DFT results

Crystal  Space group  System  Method  Formation energy [eV per atom]
PoO(OH)F  P2₁2₁2₁, No. 19  -  r2SCAN+rVV10  -1.45
SbO₂F  C2/c, No. 15  -  r2SCAN+D4  -1.73
PaNiTl  F-43m, No. 216  -  r2SCAN  -0.15
Ti7InH2  P-6m2  -  PBEsol  -0.19
ScMo₂B₆  C2/m, No. 12  -  PBEsol  -0.62
NaLiPdS₂  Imm2, No. 44  -  r2SCAN  -0.93
Tm4RuHg2Tl  P4/mmm  -  PBEsol  -0.46
V3Pt  P4/mmm  no spin  r2SCAN  -0.33
In₆Te₂Se₇  P31m, No. 157  -  PBE  -0.46
NaVMoO6  P21/m  -  r2SCAN  -2.32
Rb₃NaF₄  R-3m, No. 166  -  r2SCAN  -2.84
Rb₂LiScF₆  P4/mmm, No. 123  -  r2SCAN  -3.55